Simulation summary

ZrBrCl, neutral Br-on-Cl antisite in a sheet, 36-atom cell
functional: GGA-PBEsol
distance between the outermost atomic planes: 3.948 Å
average displacement of first-nearest-neighbor atoms away from the defect site: -0.006 Å
maximum host-atom displacement Δr_max: 0.032 Å